First-principles data

We ran r²SCAN on a (10-1)-oriented monoclinic Ca4Nb2O9 surface [P21/c] (top layer O, then CaO2, from the bulk band edges) and found that its ionization potential is 7.05 eV.